DFT results

According to ωB97M-V/SMD//B3LYP-D4, the second activated complex formed when an aqueous OH⁻ ion cleaves the silicon–germanium bond of the SiGe model compound Si(OH)2F-GeH3 (3 further explicit waters, etchant at 1 mol/L, associative path; at this point: Si-Ge breaks) has a Si-Ge Wiberg bond order (bond to the leaving group) of 0.37, an intrinsic atomic orbital charge on the central Si of 1.85 e and an intrinsic atomic orbital charge on the leaving Ge of -0.29 e.